DFT results

r2SCAN predicts that Ga$_3$Zr$_2$Hf$_3$ (#193) has a net moment of 0.14 μB per atom.
r²SCAN+rVV10 gives NaSbSe$_2$ (#166) a net moment of 0.00 μB per atom.
HSE06+D3 gives MgGeAs2 (I-42d) a net moment of 0.00 μB per atom.
r2SCAN gives BeSr$_6$Si$_6$O$_{18}$ (#1) a net moment of 0.00 μB per atom.
r2SCAN gives brownmillerite-type dicalcium aluminate a net moment of 0.00 μB per atom.
r²SCAN+rVV10 gives Pb$_{15}$AgTe$_{24}$ (#1) a net moment of 0.00 μB per atom.
r2SCAN gives BeTi$_3$P$_2$ (#62) a net moment of 0.00 μB per atom.
r2SCAN predicts that Cs$_2$GeTe$_3$O$_{12}$ (#166) has a net moment of 0.00 μB per atom.
r2SCAN gives Ca2GaGeN (P21/m) a net moment of 0.00 μB per atom.
HSE06 gives SrGeO$_4$H$_2$ (#9) a net moment of 0.00 μB per atom.
r²SCAN+U gives Sr15Cu8Ir8SbO48 (P1) (remark: the magnetic order is undecided) a net moment of 0.09 μB per atom.
r2SCAN gives PbTiTeO6 (P312) a net moment of 0.00 μB per atom.
r2SCAN predicts that Tl$_2$GeO$_3$ (#36) has a net moment of 0.00 μB per atom.
LDA predicts that Zr$_3$C$_2$H (#164) has a net moment of 0.00 μB per atom.
r²SCAN+rVV10 gives ThTe2Br2 (C2/m) a net moment of 0.00 μB per atom.
r2SCAN gives Ti$_3$Cd$_2$O$_8$ (#12) a net moment of 0.00 μB per atom.
r2SCAN gives Ca2In (P63/mmc) a net moment of 0.00 μB per atom.
r2SCAN predicts that Ti$_4$ScN$_6$ (#12) has a net moment of 0.00 μB per atom.
r2SCAN predicts that Y6MoO12 (R-3) has a net moment of 0.00 μB per atom.
r²SCAN+rVV10 predicts that NiZr$_2$As$_2$ (#194) has a net moment of 0.00 μB per atom.
r2SCAN predicts that Al$_4$RhLu$_2$Si$_2$ (#139) has a net moment of 0.00 μB per atom.
r²SCANh gives NaAg15Al16Se8S24 (P1) a net moment of 0.00 μB per atom.
r²SCAN+U gives CuCd$_2$P$_2$O$_8$ (#2) (remark: the magnetic order is undecided) a net moment of 0.00 μB per atom.
r2SCAN gives Nb$_2$Sb$_4$O$_{15}$ (#4) a net moment of 0.00 μB per atom.
r2SCAN gives WAlSr$_2$O$_6$ (#225) a net moment of 0.10 μB per atom.
HSE06 predicts that lithium beryllium silicate (Li$_2$BeSiO$_4$) (#7) has a net moment of 0.00 μB per atom.
r²SCAN+rVV10 predicts that RbCO$_2$N$_4$ (#15) has a net moment of 0.00 μB per atom.
HSE06 gives n = 3 Ruddlesden–Popper Ti$_3$Sr$_4$O$_{10}$ a net moment of 0.00 μB per atom.
r2SCAN gives InEuCa (#62) a net moment of 0.00 μB per atom.
r2SCAN gives W$_4$Sn$_3$MnCu$_{24}$S$_{32}$ (#121) a net moment of 0.05 μB per atom.
r2SCAN predicts that CdAsP (#24) has a net moment of 0.00 μB per atom.
r2SCAN gives Sn$_4$Ta$_5$ (#87) a net moment of 0.00 μB per atom.